| Formula | System | Functional | Remark | Solute segregation energy, referenced to a substitutional site in bulk Mo (negative values favour segregation) [eV] |
|---|---|---|---|---|
| sigma-9 (114)[1-10] symmetric tilt grain boundary in bcc Mo containing Ir | solute at the Mo site with the most free volume, 1 atom per 0.84 nm² | r2SCAN meta-GGA | this method missed its lab check | -0.42 |